Simulation summary

When orthorhombic Pb3ZrTi2O9 (space group Cmmm, orthorhombic) is calculated with r2SCAN, the average electron effective mass is 0.75 m0.
We ran r2SCAN on trigonal GeTi3O8 (space group P312, trigonal) (remark: doubtful) and found that its average electron effective mass is 1.58 m0.